First-principles data

Compound & Case & Functional & Remark & Quadrupole coupling C_Q of ¹⁷O [MHz] & Field-gradient asymmetry η \\
\hline
amorphous InGaZnO4 of low density (4.75 g/cm³) & O atom (neighbours Zn at 2.01 Å (which has 4 O), Ga at 2.02 Å (3 O), In at 2.21 Å (5 O), In at 2.21 Å (4 O); 2.51 Å from the defect) at an O vacancy (charge 0; the missing O was bonded to 2 In and 1 Ga; nearest metals Ga at 1.4 Å, In at 1.7 Å, In at 2.3 Å, Ga at 3.3 Å and Zn at 3.8 Å) & r²SCAN & such values missed their lab check; a learned potential made the glass & 2.72 & 0.71 \\